Computed values

tantalum titanium silicide (TaTi3Si4) (Pmmm); LAK; density of states within about 0.4 eV of the Fermi level 0.514 states/eV per atom
TlAuP2 (R3m), neutral P-on-Tl antisite, 28-atom cell; optB88-vdW; density of states within about 0.4 eV of the Fermi level 0.498 states/eV per atom
tin titanium selenide (SnTiSe4), In-on-Sn substitution (In(Sn)) in a sheet, with 16.7% indium; DFT-PBEsol; density of states within about 0.4 eV of the Fermi level 0.312 states/eV per atom
niobium hafnium vanadium oxide (NbHfV2O8) (C222); DFT-PBEsol; density of states within about 0.4 eV of the Fermi level 0.464 states/eV per atom; spin polarisation near the Fermi level 95.80 %; largest spin moment on one atom 1.417 μB